Calculated properties

r²SCAN+rVV10 shifted to the HSE06 gap run on triclinic C15H11BrO (P-1) finished: zero-frequency electronic refractive index = 1.91, clamped-ion dielectric permittivity ε(∞) = 3.67, refractive index at 589 nm = 2.03, long-wavelength birefringence = 0.611, birefringence Δn at 589 nm = 0.795, ν_d = 8.8